Calculated properties

PBEsol+DMFT gives a thin (10$\bar{1}$0)-oriented layer of Ge2 La1 Mg1 Pd2 (about 8 Å thick (on the ordered crystal's own axes)) a highest long-lived on-site d-electron moment in the paramagnetic (PM) phase of 0.017 μ_B, a max. d-shell μ$_{inst}$ of 0.707 μ_B and a mass enhancement m*/m of 1.006.

PBEsol+DMFT gives cubic spinel CuRh$_{2}$O$_{4}$ a highest long-lived on-site d-electron moment in the paramagnetic (PM) phase of 0.000 μ_B and a max. d-shell μ$_{inst}$ of 0.197 μ_B.

PBEsol+DMFT gives Co substituting for Ti in B11 TiAu in P4/nmm (1 in 16) a highest long-lived on-site d-electron moment in the paramagnetic (PM) phase of 0.901 μ_B and a max. d-shell μ$_{inst}$ of 1.668 μ_B.

PBEsol+DMFT predicts that neutral V$_\text{Y}$ in Al3 Ge2 Mn1 Y3 in P$\bar{6}$2m (27-atom cell) (remark: not the ground state) has a highest long-lived on-site d-electron moment in the paramagnetic (PM) phase of 3.037 μ_B and a max. d-shell μ$_{inst}$ of 3.269 μ_B.

PBEsol+DMFT gives As1 P3 Si4 Ta2 V2 in I4mm a highest long-lived on-site d-electron moment in the paramagnetic (PM) phase of 0.079 μ_B, a max. d-shell μ$_{inst}$ of 1.787 μ_B and a mass enhancement m*/m of 1.100.

PBEsol+DMFT predicts that neutral V$_\text{Ni}$ (site 1 of 3) in Ni7 Sn1 in P$\bar{6}$m2 (24-atom cell) has a highest long-lived on-site d-electron moment in the paramagnetic (PM) phase of 0.327 μ_B and a max. d-shell μ$_{inst}$ of 1.047 μ_B.

PBEsol+DMFT gives the (001) surface of VCr2 in I4/mmm (17.2 Å film) a highest long-lived on-site d-electron moment in the paramagnetic (PM) phase of 2.183 μ_B and a max. d-shell μ$_{inst}$ of 2.944 μ_B.

PBEsol+DMFT predicts that Ag2 Mn1 Pd9 in P4/mmm has a highest long-lived on-site d-electron moment in the paramagnetic (PM) phase of 4.190 μ_B and a max. d-shell μ$_{inst}$ of 4.263 μ_B.

PBEsol+DMFT gives Fe2 La1 Si1 in R$\bar{3}$m a highest long-lived on-site d-electron moment in the paramagnetic (PM) phase of 1.171 μ_B, a max. d-shell μ$_{inst}$ of 2.026 μ_B and a mass enhancement m*/m of 2.869.

PBEsol+DMFT predicts that neutral V$_\text{N}$ (site 5 of 6) in Cr3 Hf1 N6 Ti2 in P3m1 (48-atom cell) has a highest long-lived on-site d-electron moment in the paramagnetic (PM) phase of 2.653 μ_B and a max. d-shell μ$_{inst}$ of 2.931 μ_B.

PBEsol+DMFT gives Fe1 Sn2 in Fmmm a highest long-lived on-site d-electron moment in the paramagnetic (PM) phase of 1.180 μ_B and a max. d-shell μ$_{inst}$ of 2.008 μ_B.

PBEsol+DMFT predicts that As substituting for Fe in hcp Fe in P63/mmc (1 in 36) has a highest long-lived on-site d-electron moment in the paramagnetic (PM) phase of 1.728 μ_B and a max. d-shell μ$_{inst}$ of 2.392 μ_B.

PBEsol+DMFT gives Ga1 Mn2 V1(110) surface in Fm$\bar{3}$m (4.1 Å film) a highest long-lived on-site d-electron moment in the paramagnetic (PM) phase of 3.400 μ_B and a max. d-shell μ$_{inst}$ of 3.580 μ_B.

PBEsol+DMFT gives Au1 Cr1 Hf1 Si2 in I$\bar{4}$m2 a highest long-lived on-site d-electron moment in the paramagnetic (PM) phase of 2.723 μ_B and a max. d-shell μ$_{inst}$ of 3.146 μ_B.

PBEsol+DMFT gives a sheet of GeTiTe3 in R-3 (1 layer) a highest long-lived on-site d-electron moment in the paramagnetic (PM) phase of 0.553 μ_B, a max. d-shell μ$_{inst}$ of 1.603 μ_B and a mass enhancement m*/m of 1.593.

PBEsol+DMFT predicts that Nb$_\text{Si}$ (site 2 of 3) in open-framework Si (Si24) (1 in 36) has a highest long-lived on-site d-electron moment in the paramagnetic (PM) phase of 0.933 μ_B and a max. d-shell μ$_{inst}$ of 1.864 μ_B.

PBEsol+DMFT gives Cr1 Rb1 Se2 in R3m a highest long-lived on-site d-electron moment in the paramagnetic (PM) phase of 3.276 μ_B and a max. d-shell μ$_{inst}$ of 3.465 μ_B.

PBEsol+DMFT gives Co1 Ge1 Ni1 Zn1(110) surface in F$\bar{4}$3m (4.0 Å film) a highest long-lived on-site d-electron moment in the paramagnetic (PM) phase of 0.807 μ_B, a max. d-shell μ$_{inst}$ of 1.517 μ_B and a mass enhancement m*/m of 2.131.

PBEsol+DMFT predicts that a 2D form of Fe1 S6 Ta2 in C2/m (1 layer) has a highest long-lived on-site d-electron moment in the paramagnetic (PM) phase of 2.117 μ_B and a max. d-shell μ$_{inst}$ of 2.399 μ_B.

PBEsol+DMFT predicts that substitutional vanadium on the Ti site (site 2 of 2) in Cr1 N7 Ti4 Zr2 in I4/mmm (12.5% V) (remark: not the ground state) has a highest long-lived on-site d-electron moment in the paramagnetic (PM) phase of 2.226 μ_B and a max. d-shell μ$_{inst}$ of 2.717 μ_B.

PBEsol+DMFT gives Cu$_\text{Fe}$ (site 1 of 3) in Fe1 Ga1 in R$\bar{3}$m (1 in 13) a highest long-lived on-site d-electron moment in the paramagnetic (PM) phase of 1.642 μ_B and a max. d-shell μ$_{inst}$ of 2.243 μ_B.

PBEsol+DMFT predicts that D022 VPd$_{3}$ has a highest long-lived on-site d-electron moment in the paramagnetic (PM) phase of 1.050 μ_B and a max. d-shell μ$_{inst}$ of 2.201 μ_B.

PBEsol+DMFT predicts that Sr2CuO3 in Immm has a highest long-lived on-site d-electron moment in the paramagnetic (PM) phase of 0.142 μ_B and a max. d-shell μ$_{inst}$ of 0.760 μ_B.

PBEsol+DMFT gives Co2 Ni1 Pt1 in I4/mmm a highest long-lived on-site d-electron moment in the paramagnetic (PM) phase of 1.248 μ_B, a max. d-shell μ$_{inst}$ of 1.780 μ_B and a mass enhancement m*/m of 2.858.

PBEsol+DMFT predicts that substitutional vanadium on the Al site in B2 FeAl (1 in 16) has a highest long-lived on-site d-electron moment in the paramagnetic (PM) phase of 0.554 μ_B and a max. d-shell μ$_{inst}$ of 1.766 μ_B.

PBEsol+DMFT predicts that Mo1 Nb2 S8 V1 in Pmm2 has a highest long-lived on-site d-electron moment in the paramagnetic (PM) phase of 0.816 μ_B and a max. d-shell μ$_{inst}$ of 1.921 μ_B.

PBEsol+DMFT gives Co2 Cu1 Ni1 in P3m1 a highest long-lived on-site d-electron moment in the paramagnetic (PM) phase of 0.777 μ_B, a max. d-shell μ$_{inst}$ of 1.598 μ_B and a mass enhancement m*/m of 2.133.

PBEsol+DMFT gives Cu6MnWSe8 in P-4m2 a highest long-lived on-site d-electron moment in the paramagnetic (PM) phase of 3.744 μ_B and a max. d-shell μ$_{inst}$ of 3.942 μ_B.

PBEsol+DMFT predicts that Al6 Cu3 Mn1(11$\bar{2}$0) surface in P3m1 (4.1 Å film) has a highest long-lived on-site d-electron moment in the paramagnetic (PM) phase of 3.525 μ_B and a max. d-shell μ$_{inst}$ of 3.649 μ_B.

PBEsol+DMFT predicts that Au1 Ba1 Co1 P1(100) surface in P4/nmm (7.6 Å film) has a highest long-lived on-site d-electron moment in the paramagnetic (PM) phase of 0.116 μ_B, a max. d-shell μ$_{inst}$ of 1.373 μ_B and a mass enhancement m*/m of 1.166.

PBEsol+DMFT predicts that Co1 Fe5 in P$\bar{3}$m1 has a highest long-lived on-site d-electron moment in the paramagnetic (PM) phase of 1.937 μ_B and a max. d-shell μ$_{inst}$ of 2.414 μ_B.

PBEsol+DMFT predicts that Cu9Co2Sb in P-3m1 (remark: not the ground state) has a highest long-lived on-site d-electron moment in the paramagnetic (PM) phase of 1.311 μ_B, a max. d-shell μ$_{inst}$ of 1.713 μ_B and a mass enhancement m*/m of 3.870.